First-principles data

With ωB97X-D3(BJ), we obtain for the transition state of the gas-phase silylation Rh(acac)3 + SiH4 → Rh(SiH3)(acac)2 + Hacac (singlet path; Hacac: acetylacetone (enol), acac: acetylacetonate) a magnitude of the imaginary frequency of 799 cm-1, a Rh-H distance (additional bond between the two reactants) of 1.69 Å, a Rh-H Mayer bond order (additional bond between the two reactants) of 0.35 and a total Hirshfeld charge on the first reactant's atoms of 0.00 e. With ωB97X-D3(BJ), we obtain for the transition state of the gas-phase silylation Ru(EtCp)(dmpd) + SiH4 → Ru(SiH3)(dmpd) + EtCpH (singlet path; EtCpH: 1-ethylcyclopentadiene, dmpd: 2,4-dimethylpentadienyl) a magnitude of the imaginary frequency of 722 cm-1, a Ru-H distance (additional bond between the two reactants) of 1.64 Å, a Ru-H Mayer bond order (additional bond between the two reactants) of 0.52 and a total Hirshfeld charge on the first reactant's atoms of 0.19 e. Calculations on the saddle point on the gas-phase reaction path from SiCl(CH3)3 + Si(OH)2(OSiH3)2 to Si(CH3)3(OSi(OH)(OSiH3)2) + HCl (singlet path; second reactant: a molecular model of a geminal silanol; surface modeled: silica) with ωB97X-D3(BJ) yield a magnitude of the imaginary frequency of 166 cm-1 and a total Hirshfeld charge on the first reactant's atoms of -0.13 e. With ωB97X-D3(BJ), we obtain for the transition state of the gas-phase reaction Ru(chd)(CO)2 + Si(NH2)4 → RuH(NHSi(NH2)3)(chd)(CO)2 (singlet path; second reactant: a molecular model of an amino group; surface modeled: silicon nitride; chd: 1,3-cyclohexadiene) a magnitude of the imaginary frequency of 1026 cm-1 and a total Hirshfeld charge on the first reactant's atoms of 0.22 e. Calculations on the transition state of the gas-phase oxidative addition RhCp + H2O → RhHCp(OH) (triplet path) with ωB97X-D3(BJ) yield a magnitude of the imaginary frequency of 1104 cm-1, a total Hirshfeld charge on the first reactant's atoms of 0.15 e and a net spin population on the first reactant's atoms of 1.76. Calculations on the transition state of the gas-phase silylation SiHCl3 + SiHCl3 → Si2Cl6 + H2 (on the singlet potential energy surface) with ωB97X-D3(BJ) yield a magnitude of the imaginary frequency of 1318 cm-1, a Si-H distance (additional bond between the two reactants) of 1.59 Å, a Si-H Mayer bond order (additional bond between the two reactants) of 0.37 and a total Hirshfeld charge on the first reactant's atoms of 0.08 e. With ωB97X-D3(BJ), we obtain for the transition state of the gas-phase reaction HfCp2Cl2 + SiH3NHSiH3 → Hf(N(SiH3)2)Cp2Cl + HCl (singlet path; second reactant: a molecular model of an imide bridge; surface modeled: silicon nitride) a magnitude of the imaginary frequency of 588 cm-1 and a total Hirshfeld charge on the first reactant's atoms of 0.09 e. Calculations on the transition state of the gas-phase reaction Ru(tmm)(CO)2 + C6H5OH → RuH(OC6H5)(tmm)(CO)2 (triplet path; second reactant: a molecular model of a phenolic hydroxyl; surface modeled: an oxidised carbon mask, or a resist; tmm: trimethylenemethane) with ωB97X-D3(BJ) yield a magnitude of the imaginary frequency of 1240 cm-1, a total Hirshfeld charge on the first reactant's atoms of 0.10 e and a net spin population on the first reactant's atoms of 1.48. Calculations on the transition state of the gas-phase reaction Mo(cyclo[CH2CHCHCHCHCHCH])(CO)2 + Si(OH)2(OSiH3)2 → MoH(cyclo[CH2CHCHCHCHCHCH])(OSi(OH)(OSiH3)2)(CO)2 (singlet path; second reactant: a molecular model of a geminal silanol; surface modeled: silica) with ωB97X-D3(BJ) yield a magnitude of the imaginary frequency of 1154 cm-1, a C-H distance (additional bond between the two reactants) of 1.79 Å, a C-H Mayer bond order (additional bond between the two reactants) of 0.13 and a total Hirshfeld charge on the first reactant's atoms of 0.26 e. With ωB97X-D3(BJ), we obtain for the transition state for the gas-phase protolysis reaction SiHCl3 + N2H4 → SiHCl2NHNH2 + HCl (on the singlet potential energy surface) a magnitude of the imaginary frequency of 162 cm-1 and a total Hirshfeld charge on the first reactant's atoms of -0.29 e. With ωB97X-D3(BJ), we obtain for the [WF6···Si(OCH3)(OSiH3)3]‡ transition state on the gas-phase pathway to W(CH3O)F5 + SiF(OSiH3)3 (singlet path; second reactant: a molecular model of a methoxy group; surface modeled: silica) a magnitude of the imaginary frequency of 68 cm-1 and a total Hirshfeld charge on the first reactant's atoms of -0.01 e. With ωB97X-D3(BJ), we obtain for the gas-phase silylation TS for AlCl3 + SiH4 → Al(SiH3)Cl2 + HCl (on the singlet potential energy surface) a magnitude of the imaginary frequency of 772 cm-1, a Al-H distance (additional bond between the two reactants) of 1.89 Å, a Al-H Mayer bond order (additional bond between the two reactants) of 0.15 and a total Hirshfeld charge on the first reactant's atoms of -0.06 e. Calculations on the transition state of the gas-phase oxidative addition RhCl3 + NH3 → RhH(NH2)Cl3 (triplet path) with ωB97X-D3(BJ) yield a magnitude of the imaginary frequency of 1162 cm-1, a Cl-N distance (additional bond between the two reactants) of 4.14 Å, a Cl-N Mayer bond order (additional bond between the two reactants) of 0.13, a total Hirshfeld charge on the first reactant's atoms of -0.21 e and a net spin population on the first reactant's atoms of 1.50. With ωB97X-D3(BJ), we obtain for the transition state of the gas-phase insertion SiH(N(CH3)2)3 + SiH2 → CH3N(CH3)Si(N(CH3)2)(SiH3)N(CH3)CH3 (on the singlet potential energy surface) a magnitude of the imaginary frequency of 149 cm-1 and a total Hirshfeld charge on the first reactant's atoms of 0.17 e. With ωB97X-D3(BJ), we obtain for the transition state of the gas-phase oxidative addition Ru(C2H5)Cp(CO) + HCl → RuH(C2H5)CpCl(CO) (on the singlet potential energy surface) a magnitude of the imaginary frequency of 557 cm-1 and a total Hirshfeld charge on the first reactant's atoms of -0.13 e. With ωB97X-D3(BJ), we obtain for the [MoCl5···Si(OCH3)(OSiH3)3]‡ transition state on the gas-phase pathway to Mo(CH3O)Cl4 + SiCl(OSiH3)3 (doublet path; second reactant: a molecular model of a methoxy group; surface modeled: silica) a magnitude of the imaginary frequency of 51 cm-1, a total Hirshfeld charge on the first reactant's atoms of 0.06 e and a net spin population on the first reactant's atoms of 0.99. Calculations on the TS for the homogeneous vapor-phase exchange of ligands that converts SiHCl3 and BCl3 into SiCl4 and BHCl2 (on the singlet potential energy surface) with ωB97X-D3(BJ) yield a magnitude of the imaginary frequency of 128 cm-1, a Si-B distance (additional bond between the two reactants) of 2.50 Å, a Si-B Mayer bond order (additional bond between the two reactants) of 0.15 and a total Hirshfeld charge on the first reactant's atoms of 0.10 e. With ωB97X-D3(BJ), we obtain for the transition state of the gas-phase reaction HfCpCl3 + Si(OCH3)(OSiH3)3 → Hf(OSi(OSiH3)3)CpCl2 + CH3Cl (singlet path; second reactant: a molecular model of a methoxy group; surface modeled: silica) a magnitude of the imaginary frequency of 597 cm-1 and a total Hirshfeld charge on the first reactant's atoms of -0.05 e. With ωB97X-D3(BJ), we obtain for the transition state for the gas-phase protolysis reaction AlH(CH3)2 + CH3OH → Al(CH3O)(CH3)2 + H2 (on the singlet potential energy surface) a magnitude of the imaginary frequency of 1215 cm-1, a Al-H distance (additional bond between the two reactants) of 1.81 Å, a Al-H Mayer bond order (additional bond between the two reactants) of 0.20 and a total Hirshfeld charge on the first reactant's atoms of 0.00 e. Calculations on the [C6H5NH2···Si(OCH3)(OSiH3)3]‡ transition state on the gas-phase pathway to Si(OH)(OSiH3)3 + C6H5NHCH3 (singlet path; second reactant: a molecular model of a methoxy group; surface modeled: silica) with ωB97X-D3(BJ) yield a magnitude of the imaginary frequency of 701 cm-1 and a total Hirshfeld charge on the first reactant's atoms of 0.21 e. With ωB97X-D3(BJ), we obtain for the TS for the homogeneous vapor-phase exchange of ligands that converts MoO2F2 and AlH(CH3)2 into MoH(O)2F and Al(CH3)2F (reaction step 2 of 2 on the singlet potential energy surface) a magnitude of the imaginary frequency of 115 cm-1 and a total Hirshfeld charge on the first reactant's atoms of -0.21 e. With ωB97X-D3(BJ), we obtain for the transition state of the gas-phase reaction HN(CH3)2 + SiF(OSiH3)3 → HF + Si(OSiH3)3(N(CH3)2) (singlet path; second reactant: a molecular model of a fluoride; surface modeled: silica) a magnitude of the imaginary frequency of 101 cm-1 and a total Hirshfeld charge on the first reactant's atoms of 0.36 e. Calculations on the transition state of the gas-phase protolysis MoOCl4 + CH3OH → MoO(CH3O)Cl3 + HCl (singlet path) with ωB97X-D3(BJ) yield a magnitude of the imaginary frequency of 894 cm-1 and a total Hirshfeld charge on the first reactant's atoms of -0.07 e. Calculations on the transition state of the gas-phase reaction Ru(tmm)(CO)2 + Si(OH)(CH3)(OSiH3)2 → RuH(OSi(CH3)(OSiH3)2)(tmm)(CO)2 (triplet path; second reactant: a molecular model of a silanol beside a methyl; surface modeled: a low-k organosilicate; tmm: trimethylenemethane) with ωB97X-D3(BJ) yield a magnitude of the imaginary frequency of 1244 cm-1, a total Hirshfeld charge on the first reactant's atoms of 0.26 e and a net spin population on the first reactant's atoms of 1.72.